Computed values

formula  space group  system  theory  result
tetragonal FePt8  #139  (110)-oriented surface  DFT (r2SCAN)  E_vac − EF 5.5 eV
delafossite copper aluminum oxide  #166  Ni in an interstitial position  r2SCAN, against HSE06's band edges  EC − ED 1.02 eV; acceptor level above the VBM 2.47 eV; depth of the deepest CTL from the closest band edge 1.02 eV